Simulation summary

At the r²SCAN on HSE06 geometries level, Na on the In site in InP (charge -1, spin 1/2, about C3v symmetry, nucleus: P with 3 In at 2.55 to 2.56 Å and 1 Na at 2.79 Å, with the most spin) (remark: the isotropic part lacks core polarization) shows an isotropic ³¹P hyperfine coupling constant of 201 MHz and an anisotropic part of the ³¹P hyperfine tensor, (A∥ − a_iso)/2 of 193 MHz.
At the DD-PBE0 on HSE06 geometries level, Hf on the Ga site in GaP (charge -1, spin 1, about C3v symmetry, nucleus: P with 3 Ga at 2.34 Å and 1 Hf at 2.48 Å, 2.48 Å from the atom with the most spin, mean of 3 alike) (remark: the isotropic part lacks core polarization) shows an isotropic ³¹P hyperfine coupling constant of -40.2 MHz and an anisotropic part of the ³¹P hyperfine tensor, (A∥ − a_iso)/2 of -0.70 MHz.